First-principles data

In3PAs2 (Cm, no. 8) by GFN1-xTB (tight binding) -> E_rel (reference: Pm ordering, 44% unlike pairs) 2.759 meV atom⁻¹